First-principles data

| Crystal | System | Theory | Remark | Thermodynamic threshold energy at 0 K [eV] |
|---|---|---|---|---|
| the gas-phase dissociative electron attachment e⁻ + C2H3Cl → CHClCH⁻ (as loosely held pieces) + H | parent molecule: chloroethylene | r²SCAN-D4//ωB97X-D3(BJ) | not checked against measurements | 1.68 |
| dissociative electron attachment to gas-phase ZrF(NH2) yielding F⁻ and Zr(NH2) | - | PBE0-D3(BJ)//ωB97X-D3(BJ) | not checked against measurements; a ground state's spin is unsure | 3.50 |
| the gas-phase ion-pair formation e⁻ + CrO2Me2 → Cr(O)Me2⁺ + O⁻ + e⁻ | - | r²SCAN-D4//ωB97X-D3(BJ) | not checked against measurements; the double hybrid and the other functionals disagree | 12.50 |
| gas-phase dissociative ionization e⁻ + MoO2Cl(NEt2) → MoO2(NEt2)⁺ + Cl + 2 e⁻ | - | B2GP-PLYP-D3(BJ)//ωB97X-D3(BJ) | not checked against measurements | 12.01 |
| gas-phase dissociative ionization e⁻ + SiH3(iPr-amd) → SiH3 + iPr-amd⁺ (rearranged) + 2 e⁻ | iPr-amd: N,N'-diisopropylacetamidinato | PBE0-D3(BJ)//ωB97X-D3(BJ) | not checked against measurements | 9.30 |
| electron-impact ion-pair formation from gas-phase MnBr(CO)3 producing MnBr(CO)2⁻ and CO⁺ | - | ωB97M-V//ωB97X-D3(BJ) | not checked against measurements; the double hybrid and the other functionals disagree; a ground state's spin is unsure; spin-contaminated | 13.15 |
| gas-phase dissociative ionization e⁻ + CuCl(C2Me2) → Cu(C2Me2) + Cl⁺ + 2 e⁻ | C2Me2: 2-butyne | B2GP-PLYP-D3(BJ)//ωB97X-D3(BJ) | not checked against measurements | 17.98 |
| gas-phase dissociative ionization e⁻ + Sn(allyl)Cl3 → Sn(allyl)Cl2 + Cl⁺ + 2 e⁻ | - | ωB97M-V//ωB97X-D3(BJ) | not checked against measurements | 16.63 |